When Hf3Pt on amorphous Al2O3 is calculated with r2SCAN (remark: a learned potential made the glass; this method failed a lab check: effective work function on HfO₂), the WF_eff is 3.802 eV.

When the junction between CdS and MgS, (001) orientation, at the in-plane lattice constant of GaAs is calculated with HSE06 + spin-orbit coupling, the conduction band lineup (MgS measured from CdS) is 1.489 eV, the valence band lineup (CdS measured from MgS) is 1.003 eV, the computed band gap of CdS is 2.043 eV and the computed band gap of MgS is 4.534 eV.

We ran r2SCAN+rVV10 on orthorhombic ScGe (010) grown on rhombohedral PdCoO2 (01-15) and found that its separation work is 3.07 J/m^2, its shortest distance across the interface is 2.01 Å and its contact potential is -1.46 eV.

When the junction between In0.125Al0.125Ga0.75As0.375Sb0.625 and In0.375Al0.25Ga0.375P0.75Sb0.25, (001) orientation, at the in-plane lattice constant of InP is calculated with HSE06 + spin-orbit coupling, the conduction band lineup (In0.375Al0.25Ga0.375P0.75Sb0.25 measured from In0.125Al0.125Ga0.75As0.375Sb0.625) is 0.153 eV, the valence band lineup (In0.125Al0.125Ga0.75As0.375Sb0.625 measured from In0.375Al0.25Ga0.375P0.75Sb0.25) is 0.568 eV, the computed band gap of In0.125Al0.125Ga0.75As0.375Sb0.625 is 0.686 eV and the computed band gap of In0.375Al0.25Ga0.375P0.75Sb0.25 is 1.407 eV.

We ran r2SCAN with HSE06 band edges on ZrNi2Si2 on AlGaN2(000-1) (remark: this method failed its lab check) and found that its barrier height ΦBn is 0.94 eV and its barrier height ΦBp is 3.24 eV.

We ran r2SCAN+rVV10 with HSE06 band edges on monolayer WSe2 on WSi2(110) (remark: this method failed a lab check: a barrier's change between two contacts, against spectra) and found that its barrier height ΦBn is 0.636 eV and its barrier height ΦBp is 1.113 eV.

When a cubic CuCl (110)/tetragonal Ga2AsP (100) [zincblende (110)] heterostructure, coincidence cell 3 is calculated with r2SCAN+rVV10 (remark: this method missed its lab check), the valence band lineup (CuCl measured from Ga2AsP) is 0.66 eV and the conduction band lineup (CuCl measured from Ga2AsP) is 0.16 eV.

When cubic ZrRh3 (100) grown on hexagonal C (0001) is calculated with r2SCAN+rVV10, the separation work is 1.23 J/m^2, the shortest distance across the interface is 2.21 Å and the contact potential is 0.26 eV.

When the junction between HgCdS (31.25% Hg) and Cd0.25Mg0.75S0.4375Se0.5625, (001) orientation, at the in-plane lattice constant of InP is calculated with HSE06 + spin-orbit coupling, the conduction band lineup (Cd0.25Mg0.75S0.4375Se0.5625 measured from Hg0.3125Cd0.6875S) is 1.245 eV, the valence band lineup (Hg0.3125Cd0.6875S measured from Cd0.25Mg0.75S0.4375Se0.5625) is 0.387 eV, the computed band gap of Hg0.3125Cd0.6875S is 1.474 eV and the computed band gap of Cd0.25Mg0.75S0.4375Se0.5625 is 3.106 eV.

When tetragonal CaMoO4 (001) grown on orthorhombic LaBO3 (101) is calculated with r2SCAN+rVV10, the separation work is 0.93 J/m^2, the shortest distance across the interface is 2.43 Å and the interfacial dipole energy is 1.20 eV.

We ran r2SCAN+rVV10 on P63/mmc Lu(10-11) on F-43m YNiSb(110) and found that its shortest distance across the interface is 2.46 Å and its interfacial dipole energy is -0.22 eV.

When 4H-SiC (0001) with a Sc3In overlayer is calculated with r2SCAN, the γ_int is 0.50 J/m^2.